{"formula": "rhombohedral MoB2-structured MoB₂(101̄4) with an AgMg(110) overlayer", "xc": "r2SCAN+rVV10", "interfacial cleavage energy [J/m^2]": 2.64, "effective work of adhesion min(W_sep, 2γ_metal) [J/m^2]": 2.18, "wetting angle [deg]": 0, "interlayer distance at the interface [Å]": 1.93}
{"formula": "monoclinic Nb₂O₅(001) deposited on cubic ScF₃(110)", "xc": "r2SCAN+rVV10", "work of separation (WoS) [J/m^2]": 1.39, "shortest distance across the interface [Å]": 2.00, "interface dipole [eV]": -2.01}
{"formula": "1T-PtTe₂(0001) deposited on hexagonal AlN(0001)A", "xc": "r2SCAN+rVV10", "shortest distance across the interface [Å]": 2.01, "interface dipole [eV]": -0.21}
{"formula": "P-3c1 Mg4Nb2O9(0001) on P63/mmc MoSe2(0001)", "xc": "r2SCAN+rVV10", "work of separation (WoS) [J/m^2]": 0.43, "shortest distance across the interface [Å]": 2.82, "interface dipole [eV]": -0.04}
{"formula": "crystalline TaC on amorphous HfSiO4", "xc": "r2SCAN meta-GGA", "remark": "a learned potential made the glass", "vacuum work function of the separated metal slab [eV]": 3.601, "unrelaxed work of adhesion [J/m^2]": 1.366}
{"formula": "hexagonal Sr(0001) deposited on monoclinic HfSe₃(001)", "xc": "r2SCAN+rVV10", "shortest distance across the interface [Å]": 2.99, "interface dipole [eV]": -2.11}
{"formula": "P4/mmm TiAlN2(001) [rock salt (100)] on P4/nmm SnO(001)", "xc": "r2SCAN+rVV10", "shortest distance across the interface [Å]": 2.45, "interface dipole [eV]": -2.57}
{"formula": "Ag(111) on Li2O(111) (antifluorite structure)", "xc": "r2SCAN+rVV10", "remark": "this method failed a lab check: a work of adhesion's change between two substrates", "interfacial cleavage energy [J/m^2]": 0.57, "effective work of adhesion min(W_sep, 2γ_metal) [J/m^2]": 0.57, "wetting angle [deg]": 123}